Computed values

With HSE06@PBE, we obtain for InGaAlN3 (space group P3m1) (uniaxial [11-20] strain of +2.4%) a calculated band gap of 1.8 eV. With GFN1-xTB (tight binding), we obtain for Ga3AlAs4 (space group I-42m) a lowest optical phonon at the zone centre (negative if imaginary) of 58.78 cm⁻¹.